Simulation summary

tetragonal Hf$_{0.5}$Zr$_{0.5}$O$_{2}$ (P42/nmc), epitaxially strained to the (001) plane of the polar phase at -2% biaxial strain, in its own lowest-energy orientation, single Hf$_{16}$Zr$_{16}$O$_{64}$ SQS by r2SCAN+rVV10 -> effective coordination number of hafnium 6.5, d$_{mean}$(Hf), bond length 2.133 Å, effective coordination number of zirconium 6.6, d$_{mean}$(Zr), bond length 2.147 Å, effective coordination number of oxygen 3.3, d$_{mean}$(O), bond length 2.140 Å
orthorhombic Pca2₁ HfO$_{2}$, (011) thin film under -1% biaxial strain by r2SCAN+rVV10 -> effective coordination number of hafnium 6.8, d$_{mean}$(Hf), bond length 2.126 Å, effective coordination number of oxygen 3.4, d$_{mean}$(O), bond length 2.124 Å